First-principles data

Calculations on Ga4Si3P4N12 (space group No. 218) with r²SCAN yield a G of 101 GPa and an elastic modulus of 255 GPa.
Calculations on TiGeTe (space group No. 129) with optB86b-vdW yield a total magnetic moment per atom of 0.00 μ_B/atom.
Calculations on Ba3CdTe5 (space group No. 176) with an independent-particle absorption spectrum (r2SCAN+rVV10, shifted to HSE06's gap) yield a calculated offset of the absorption edge above Eg of 0.45 eV, a Δn(589 nm) of 0.255 and a RI at 589 nm of 2.97.
With r²SCAN, we obtain for Mg2VO3 (space group No. 139) a G of 125 GPa and an elastic modulus of 303 GPa.
Calculations on the (01-15) surface of W2Si3O12 (space group R-3c) with r²SCAN yield a surface energy γ of 1.07 J/m^2.
With r²SCAN, we obtain for YCo3O6 (space group No. 14) a bulk elastic modulus of 222 GPa.
Calculations on WAl2C2 (space group No. 187) with r²SCAN yield a density ρ of 7.49 g/cm3, an energy relative to competing phases of 145 meV per atom, an energy of cohesion of 6.13 eV per atom and a DOS(EF) of 0.04 per eV per atom.
Calculations on HfTa4As5 (space group I41md) with r2SCAN+rVV10 yield an atomic volume of 17.6 A^3/atom.
With r2SCAN+rVV10, we obtain for ZnAl2SiAs4 (space group No. 82) a total magnetic moment per atom of 0.00 μ_B/atom.
With r2SCAN+rVV10, we obtain for Na4OI2 (space group No. 139) a bulk elastic modulus of 26 GPa. Experiment gives it a bulk modulus of 52 GPa (tetragonal).
Calculations on AgP4N7 (space group No. 15) (temperature: 300) with Boltzmann equation in PET-MAD, on a structure that the potential relaxed and DFT didn't yield a relative weight of the Wigner coherence term in κ_lat at room temperature (BTE with an ML interatomic potential) of 7.27 %, a four-phonon scattering fraction for heat-carrying phonons at room temperature (BTE, MLIP) of 9.3 %, a MLIP-BTE mean free path Λ50 at 50% thermal conductivity accumulation at room temperature of 9.2 nm, a lattice thermal conductivity κa at room temperature (Boltzmann transport, ML potential) of 4.30 W/(m·K), a b-axis lattice thermal conductivity at room temperature (machine-learned interatomic potential, phonon BTE) of 5.64 W/(m·K) and a MLIP-based BTE lattice thermal conductivity along c at room temperature of 13.14 W/(m·K).
Calculations on AgCd3 (space group No. 221) with r2SCAN, from the Fermi surface yield an average plasma frequency of 9.03 eV.